DFT results

When RuCp2 adsorbed on bare θ-TaN(0001), ending in Ta (adsorbed without dissociation, 1.12/nm²) is calculated with r2SCAN+rVV10 (remark: the program warned about an electronic state; partly dissociated, with a bond stretched by over 18%; the surface is metastable, as it has a lower form), the shortest adsorbate–surface H–Ta distance is 2.24 Å, the maximum change in Ru–C bond length upon adsorption is 2.373 Å, the largest Δd(C-C) on adsorption is 0.141 Å and the maximum change in C–H bond length upon adsorption is 0.042 Å.